DFT results

Crystal & Symmetry & Case & Functional & Remark & Result \\
\hline
NbAu$_{2}$Zn$_{3}$ & #123 & (101)-oriented surface, 5.5 Å thin film & DFT (r2SCAN) & - & work function 4.42 eV \\
Cd3ZnSeTe3 & Pm & neutral Se-on-Te antisite (next to 3 Cd and 1 Zn), 32-atom cell, from the pure elements & DFT (r2SCAN) & doubtful: it includes the strain energy of another functional's geometry & defect formation energy -0.41 eV \\
Ba$_{4}$GeTeI$_{2}$ & #10 & point defect N$_\text{Ge}$, 1-in-4 replacement & DFT (r2SCAN) & - & lattice constant a 8.577 Å; lattice constant b 4.905 Å; lattice constant c 8.760 Å; mean distance from the doped site to its 6 nearest neighbours 3.080 Å; change in volume per atom -3.135 % \\
Cs$_{2}$BaThS$_{4}$ & #10 & neutral point defect V$_\text{Cs}$ (site 1 of 2), calculated in a cell of 32 atoms & r2SCAN+D4 & - & computed widest gap near the Fermi level 2.800 eV; computed gap between filled and empty levels 0.000 eV \\
Sr$_{2}$Au & #58 & - & SevenNet-l3i5 (machine-learned potential) & - & lowest optical phonon at the zone centre (negative if imaginary) 28.94 cm⁻¹ \\
CsSnSb & #186 & (11$\bar{2}$0)-oriented surface, 4.5 Å thin film & DFT (r2SCAN) & - & electron affinity 1.91 eV \\
chalcopyrite CdSiAs$_{2}$ & #122 & - & hybrid DFT (HSE06) & - & volume 23.9 Å³ per atom \\
TaNiGe & #62 & (001)-oriented surface, 3.6 Å thin film & hybrid DFT (HSE06) & doubtful: it includes the strain energy of another functional's geometry & surface energy 2.34 J/m² \\
CuAsSe & #62 & (100)-oriented surface, 17.4 Å thin film & DFT-PBEsol & - & work function 4.42 eV \\
Sc$_{3}$RuPt$_{2}$ & #164 & (10$\bar{1}$0)-oriented surface, 3.9 Å thin film & r2SCAN+SOC & doubtful: it includes the strain energy of another functional's geometry & surface energy 1.78 J/m² \\
Ge$_{2}$OF$_{4}$ & #9 & neutral point defect H$_\text{i}$, calculated in a cell of 28 atoms & hybrid DFT (HSE06) & doubtful: the result may have an error that comes from the set-up or the analysis & largest spin moment on one atom 0.174 μB \\
Cu$_{2}$ZnSiO$_{4}$ & #12 & (010)-oriented surface, 7.0 Å thin film & r2SCAN+rVV10 & - & surface energy 1.09 J/m² \\